When KNaMnI$_4$ in P$\bar{4}$, tetragonal is calculated with r2SCAN, the magnetic moment is 0.00 μB per atom.
We ran r2SCAN+rVV10 on Ba5Pb3 in I4/mcm and found that its magnetic moment is 0.00 μB per atom.
We ran PBE on CsKNaSb in P$\bar{3}$m1, trigonal and found that its magnetic moment is 0.00 μB per atom.
When the erbium molybdenum boride ErMoB3 in P2_1/m, monoclinic is calculated with PBE (remark: 4f moments left out), the magnetic moment is 0.00 μB per atom.
When MgSiF$_6$ in P2$_1$/c, monoclinic is calculated with r2SCAN, the magnetic moment is 0.00 μB per atom.
We ran PBE on Na$_2$EuPt$_2$ in P$\bar{3}$m1, trigonal and found that its magnetic moment is 1.36 μB per atom.
We ran r2SCAN+rVV10 on Bi$_2$CuO$_4$Br in P4/mbm, tetragonal and found that its magnetic moment is 0.00 μB per atom.
We ran r2SCAN+rVV10 on CoBr2·2H2O in C2/m and found that its magnetic moment is 0.00 μB per atom.
We ran r2SCAN on Na$_2$ZnCo$_2$O$_5$ in P2$_1$/m, monoclinic and found that its magnetic moment is 0.00 μB per atom.
We ran r2SCAN+U on Ba2CoO3 in Cmcm and found that its magnetic moment is 0.00 μB per atom.
When CuCrSnSe$_4$ in Imma, orthorhombic is calculated with r2SCAN+rVV10, the magnetic moment is 0.00 μB per atom.
In the lab, Co2VSn (Fm-3m) shows a saturation moment per atom of 0.302 μB (L2_1 Heusler). We ran PBE on Heusler Co$_2$VSn and found that its magnetic moment is 0.75 μB per atom.
When SrBeF$_4$ in I4$_1$/a, tetragonal is calculated with r2SCAN0, the magnetic moment is 0.00 μB per atom.
When LaYH$_4$Cl$_2$ in R3m, rhombohedral is calculated with r2SCAN+rVV10, the magnetic moment is 0.00 μB per atom.
When Sc6NiTe2 in P-62m is calculated with r2SCAN (remark: the magnetic order is undecided), the magnetic moment is 0.08 μB per atom.
When MnCoRuSb in F-43m is calculated with r2SCAN, the magnetic moment is 1.25 μB per atom.
We ran r2SCAN+rVV10 on SrPd2Cd2 in I4/mmm and found that its magnetic moment is 0.00 μB per atom.
We ran PBE on CrRu$_2$Ir$_5$ in Cmmm, orthorhombic and found that its magnetic moment is 0.00 μB per atom.
We ran PBE on TiCrB$_3$ in Cmcm, orthorhombic and found that its magnetic moment is 0.00 μB per atom.
When Zr5CuP3 in Amm2 is calculated with r2SCAN, the magnetic moment is 0.00 μB per atom.
When the sodium scandium iodide NaSc2I6 in P312, trigonal is calculated with r2SCAN+rVV10, the magnetic moment is 0.00 μB per atom.
We ran r2SCAN+rVV10 on Hg$_2$CdSe$_3$ in Imm2, orthorhombic and found that its magnetic moment is 0.00 μB per atom.
We ran r2SCAN+rVV10 on RbSn$_2$F$_5$ in P2$_1$/m, monoclinic and found that its magnetic moment is 0.00 μB per atom.
When W3N5H3 in R3m is calculated with HSE06, the magnetic moment is 0.00 μB per atom.
We ran r2SCAN+U on Rb$_2$MnVCl$_6$ in Fm$\bar{3}$m, cubic and found that its magnetic moment is 0.80 μB per atom.
We ran r2SCAN on ZrNi$_4$Al$_8$ in R$\bar{3}$m, rhombohedral and found that its magnetic moment is 0.00 μB per atom.
We ran r2SCAN on NiBe$_8$B in R3m, rhombohedral and found that its magnetic moment is 0.00 μB per atom.
When BaRe$_2$Si$_2$ in I4/mmm, tetragonal is calculated with r2SCAN, the magnetic moment is 0.00 μB per atom.
We ran r2SCAN on Li$_3$Al$_2$H$_8$(BH$_4$) in P1, triclinic and found that its magnetic moment is 0.00 μB per atom.
When CsRbPd2F6 in Fm-3m is calculated with r2SCAN, the magnetic moment is 0.00 μB per atom.
When RbSrPa$_2$O$_6$ in P2$_1$/m, monoclinic is calculated with r2SCAN (remark: the magnetic order is undecided), the magnetic moment is 0.10 μB per atom.
When RbMg$_2$Se$_2$Br in Pmc2$_1$, orthorhombic is calculated with r2SCANh, the magnetic moment is 0.00 μB per atom.